compound & space group & method & shear modulus [GPa] & modulus of elasticity in tension [GPa] & Poisson's ratio (μ) & calculated density [g/cm3] & bulk modulus of elasticity [GPa] & elastic anisotropy index Aᵁ \\
\hline
PdSO4 & Cc & r²SCAN+rVV10 & 26.0 & 62.6 & 0.21 & 4.15 & 23.9 & 19 \\